crystal & space group & system & functional & remark & calculated band gap [eV] \\
\hline
BaNi2Al2 & C2/m & - & rSCAN & - & 0.0 \\
tetragonal Tl2CdF4 & #139 & - & PBEsol & - & 3.4 \\
orthorhombic Mg2CdSe2Te & #36 & -1% uniaxial deformation along [100] & DD-RSH-CAM+SOC & - & 3.2 \\
triclinic MnCr2Se4 & #2 & (001) in-plane biaxial strain of -1% & HISS & doubtful & 1.8 \\